- (101) face of α-cristobalite (SiO2) bearing 4.9 single silanol groups per square nanometre, ordered monolayer of the silanetriol C11H24O3Si (O-H* + R-Si(OH)3 → O-Si(OH)2R* + H2O, R = undec-10-enyl): rev-vdW-DF2 (remark: not checked against measurements; the silanes aren't cross-linked; a small difference, which magnifies errors) reaction energy ΔEr per molecule inserted into the monolayer (from 2.45 to 4.90 molecules/nm², negative if downhill) -1.4 eV
- amorphous Si3N4 with 4.3×10¹⁴ cm⁻² NH2 and 4.3×10¹⁴ cm⁻² NH, reaction Mo(CO)6 → MoC6O6(NH2)* (in which the surface's Si-N bond parts, with what it took from the surface in brackets) at a full inhibitor layer of butyltrihydroxysilane (bound by Si(nBu)(OH)3 + NH2* → SiC4H11O3* + NH3; 3.4 per nm²), less one molecule per cell,, 1.16 nm² cell: r²SCAN+rVV10 (remark: not checked against measurements; its edge-sharing tetrahedra may be unusually reactive; one patch of a glass that a learned potential made; the reference layer relaxed to a lower form; the slab has a lower form) transition-state energy relative to the separated reactants 1.33 eV, activation barrier from the adsorbed state 2.15 eV, shift of the transition-state energy by the inhibitor, inhibited less uninhibited surface, each at its best site 0.33 eV, adsorbed-product state energy with respect to the isolated reactants 0.25 eV
- gas-phase dissociation SiCl3(OtBu) → SiCl2(OtBu) + Cl: ωB97M-V//ωB97X-D3(BJ) (remark: not checked against measurements) BDE at 0 K 4.89 eV
- an isolated pair of neutral Li and Se atoms, lowest electronic state found, classical scattering by the repulsive part of the potential, by centre-of-mass energy: scalar-relativistic MP2 (remark: not checked against measurements) diffusion cross section at 100 eV 1.76 Å², diffusion cross section at 300 eV 0.901 Å², diffusion cross section at 1000 eV 0.359 Å², diffusion cross section at 3000 eV 0.134 Å²